{"compound": "non-crystalline Si3N4 with 4.3 surface NH2 and 4.3 surface NH per square nanometer", "system": "reaction N-H* + Ru(dmpd)2 → N-Ru(dmpd)* + Hdmpd (Ru(dmpd)2 = bis(2,4-dimethylpentadienyl)ruthenium) at a full inhibitor layer of acetic acid (bound by AcOH + NH2* → C2H3O2* + NH3; 4.3 per nm²), surface cell area 1.16 nm²", "method": "optB88-vdW//r²SCAN+rVV10", "remark": "not checked against measurements; a higher saddle may lie on the way; a spectator ligand has slipped on or left its metal; its edge-sharing tetrahedra may be unusually reactive; one patch of a glass that a learned potential made; the slab has a lower form", "E_TS relative to the separated reactants [eV]": 2.44, "E_a from the adsorbed state [eV]": 3.46, "ΔE‡ shift of the TS level by the inhibitor (inhibited − uninhibited, best site on each) [eV]": 2.38}
{"compound": "non-crystalline Al2O3 with 7.2 OH groups per square nanometre and Mo(NMe2)3 grafted onto O by amine elimination between Mo(NMe2)4 and a surface O-H group", "system": "reaction Mo(NMe2)3* + H2 → MoH(NMe2)2* + HNMe2, surface cell area 1.11 nm²", "method": "optB88-vdW//r²SCAN+rVV10", "remark": "not checked against measurements; a spin crossing wasn't calculated; a structure isn't fully relaxed; one patch of a glass that a learned potential made; the path was followed in a higher electronic state; the precursor's own reaction is doubtful; the slab has a lower form", "E_TS relative to the separated reactants [eV]": 0.63, "largest barrier from a minimum on the path itself [eV]": 0.76}
{"compound": "bare tungsten(110)", "system": "reaction AlCl3 → AlCl2* + Cl* at a full inhibitor layer of butanethiol (bound by BuSH → C4H9* + S* + ½ H2; 2.7 per nm²), surface cell area 1.48 nm²", "method": "r²SCAN+rVV10", "remark": "not checked against measurements; an unconfirmed saddle; the inhibitors move aside, over an unknown barrier", "E_TS relative to the separated reactants [eV]": -1.49, "E_a from the adsorbed state [eV]": 0.35}
{"compound": "bare TiN(100)", "system": "reaction MoCp2H2 → MoH2(C5H5)* + C5H5* (MoCp2H2 = bis(cyclopentadienyl)dihydridomolybdenum) at a full inhibitor layer of butanethiol (bound by BuSH → C4H9S* + ½ H2; 5.6 per nm²), less one molecule per cell,, 1.78 nm² cell", "method": "rev-vdW-DF2//r²SCAN+rVV10", "remark": "not checked against measurements; from a constrained structure, not a true saddle; the inhibitors move aside, over an unknown barrier; the reference layer relaxed to a lower form", "E_TS relative to the separated reactants [eV]": 3.28, "E_a from the adsorbed state [eV]": 3.74, "ΔE‡ shift of the TS level by the inhibitor (inhibited − uninhibited, best site on each) [eV]": 4.96}
{"compound": "amorphous SiO2 with 4.1 OH per nm²", "system": "reaction O-[C8H11O2Si]* + HfCl4 → O-HfCl3* + [C8H11O2Si]Cl at a full inhibitor layer of trimethoxy(phenyl)silane (bound by SiPh(OMe)3 + H* → SiC8H11O2* + CH4O; 2.1 per nm²), 1.45 nm² cell", "method": "optB88-vdW//r²SCAN+rVV10", "remark": "not checked against measurements; one patch of a glass that a learned potential made; the slab has a lower form", "E_TS relative to the separated reactants [eV]": 1.10, "E_a from the adsorbed state [eV]": 2.48, "energy of the adsorbed products relative to the separated reactants [eV]": 0.14, "reaction energy between isolated reactants and isolated products [eV]": 1.10}
{"compound": "Si30C10O55H30 model of organosilicate glass (SiCOH) with a methyl-to-silicon ratio of 1:3", "system": "reaction Si-CH3 + HCl → Si-Cl + CH4 of one molecule with one Si-CH3 bond, representative scissile bond of 1.83 Å, attacked Si center bearing 3 O and 1 C, departing C bearing 3 H and 1 Si, angled 109°, 111° and 112° from that bond", "method": "r²SCAN on r²SCAN+rVV10 geometries", "remark": "barely checked against measurements; the glass is a bond-switching model; probably about 0.2 eV too low, to judge by coupled cluster on molecules", "ΔE‡ (relative to the separated gas molecule and glass) [eV]": 1.97, "barrier height from the molecule's lowest-energy configuration adjacent to the bond [eV]": 1.97}
{"compound": "La2Si2O7 in non-crystalline form", "system": "reaction Si-O + H2O → Si-OH + H-O of one molecule with one Si-O bond, local environment of one typical 1.59 Å bond: 4 O around the attacked Si, 1 Si and 2 La around the leaving O, whose remaining bonds make 95° and 119° with that bond", "method": "r²SCAN on r²SCAN+rVV10 geometries", "remark": "barely checked against measurements; a learned potential made the glass; other bonds change too; probably about 0.2 eV too low, to judge by coupled cluster on molecules; the search is unsure in glasses with a metal; the attacked bond doesn't fully break", "ΔE‡ (relative to the separated gas molecule and glass) [eV]": 1.31, "barrier height from the molecule's lowest-energy configuration adjacent to the bond [eV]": 0.93}
{"compound": "bare molybdenum(110)", "system": "reaction Mo(CO)6 → Mo(CO)5* + CO* at a full inhibitor layer of (dimethylamino)trimethylsilane (bound by SiMe3(NMe2) → SiC5H14N* + ½ H2; 2.0 per nm²), less one molecule per cell,, surface cell area 1.54 nm²", "method": "r²SCAN+rVV10", "remark": "not checked against measurements; from a constrained structure, not a true saddle", "E_TS relative to the separated reactants [eV]": -5.93, "ΔE‡ shift of the TS level by the inhibitor (inhibited − uninhibited, best site on each) [eV]": -0.62}